Simulation summary

With PBEsol, we obtain for a film, in (001) orientation, of AlAu3Ga2 (~10 Å thick ({001} of the parent tetragonal lattice)) a lattice constant a of 3.715 Å, a lattice constant b of 10.39 Å, a mean distance to the nearest neighbour of 2.563 Å and a height between the outermost atoms of 8.501 Å. With HSE06, we obtain for the (001) surface of RbHgSbSe3 (P21/c) (4.2 Å film) an electron affinity of 3.3 eV.